We ran r2SCAN on a sheet of MnAsS4 and found that its electronic DOS in a window of about ±0.4 eV centered on the Fermi energy is 0.190 states/eV per atom, its DOS spin polarization near E_F is 4.07 % and its largest on-site spin moment is 2.796 μB.
We ran PBEsol on a germanium-for-indium substitution (Ge_{In}) (next to 1 P and 3 Sb) in Al3In2P3Sb2 in R3m, no. 160 (1 in 8) and found that its substitutional energy is 0.48 eV.
We ran r2SCAN+rVV10 on GePTe3 in P2_1/m, no. 11 and found that its electronic DOS in a window of about ±0.4 eV centered on the Fermi energy is 0.413 states/eV per atom.
We ran PBEsol on Ca3Pd2Sn3 in C2/m and found that its frequency of the lowest Γ-point optical mode (negative values denote imaginary frequencies) is 39.99 cm^-1.
When a (110) surface slab of CuPt2Co (about 8 Å thick) is calculated with PBEsol, the electronic DOS in a window of about ±0.2 eV centered on the Fermi energy is 1.047 states/eV per atom, the DOS spin polarization near E_F is -47.59 % and the largest on-site spin moment is 2.104 μB.
We ran BEEF-vdW on the (11-20) surface of MgHfAs2 in R3m (9.5 Å film) and found that its work function is 4.66 eV.
We ran PBEsol on Zn5Pd4Rh in P4/mmm, no. 123 and found that its frequency of the lowest Γ-point optical mode (negative values denote imaginary frequencies) is 64.25 cm^-1.
When a neutral Sr vacancy in a sheet of Sr2CaI6 (45-atom cell, from the pure elements) is calculated with r2SCAN+D3(BJ)-ATM (remark: doubtful: it includes the strain energy of another functional's geometry), the defect formation energy is 7.96 eV.
We ran HISS on TiPd5Sb in P4/mmm and found that its electronic DOS in a window of about ±0.4 eV centered on the Fermi energy is 0.357 states/eV per atom.
We ran r2SCAN+rVV10 on Lu8O8H7F in R3m, no. 160 and found that its hole effective mass m_h* harmonically averaged over directions is 1.180 m_e and its energy of mixing ΔE_mix (reference states: LuOF and LuOH, both in space group R-3m) is 4.611 meV atom⁻¹.
We ran PBEsol+DMFT on Co3Ga2Ge2 in C2/m and found that its largest paramagnetic-state d-shell local moment at long times is 0.210 μB, its largest equal-time local magnetic moment of any d shell is 1.373 μB and its quasiparticle mass enhancement 1/Z is 1.365.
When the Hf2As(10-10) surface in P-62m, no. 189 (6.2 Å film) is calculated with r2SCAN, the calculated energy band gap is 0.00 eV.
We ran PBEsol+SOC on NiPt3Fe4 in P4/mmm, no. 123 and found that its calculated energy band gap is 0.00 eV.
When the barium metavanadate(010) surface in P2_1/c, no. 14 (7.9 Å film) is calculated with LDA+U (remark: doubtful: it includes the strain energy of another functional's geometry), the E_surf is 0.86 J/m².
We ran HSE06 on SnGe3S2Te2 in Pm, no. 6 and found that its calculated maximum bandgap in the neighbourhood of the Fermi energy is 0.416 eV and its calculated energy gap between occupied and unoccupied states is 0.416 eV.
When the GaMn2W(110) surface in P4/mmm, no. 123 (8.4 Å film) is calculated with PBEsol, the mean distance to the closest neighbouring atom is 2.468 Å, the vertical distance between the film's topmost and bottommost nuclei is 7.063 Å and the closest atom–atom distance is 2.433 Å.